Simulation summary

| formula | space group | system | functional | remark | result |
|---|---|---|---|---|---|
| w-aluminum nitride | - | Mg–Ge defect pair (Mg_{Al}–Ge_{Al}), charge -1, spin 1/2, about C1 symmetry, nucleus: N with 3 Al at 1.87 to 1.89 Å and 1 Ge at 1.99 Å, 1.99 Å from the atom with the most spin | r²SCAN on HSE06 geometries | this charge is never the stable one | e²Qq/h (¹⁴N) 1.46 MHz; spin density integrated over the atom's Voronoi cell 0.148 electrons |
| cubic Y2O3 | Ia-3 | Ge on Y's site next to Ge on Y's site, charge +1, spin 1/2, on the Y site with 6 O at a mean 2.28 Å and the Y site with 6 O at a mean 2.28 Å, about C1 symmetry, nucleus: Ge with 3 O at 1.82 to 1.89 Å, part of the defect and with the most spin | hybrid DFT (HSE06) | this charge is never the stable one | spin density integrated over the atom's Voronoi cell 0.498 electrons; s-orbital spin population in the atom's PAW sphere 0.224 electrons; p contribution to the site's PAW-sphere spin magnetisation 0.141 electrons; d-orbital spin population in the atom's PAW sphere 0.005 electrons |